First-principles data

1. Ti4Cr2Sn2Ge3 [Ibam]: DFT (r2SCAN) bulk modulus 109 GPa
2. Mg2Be9Si2 [I4/mcm]: DFT (r2SCAN) bulk modulus 98 GPa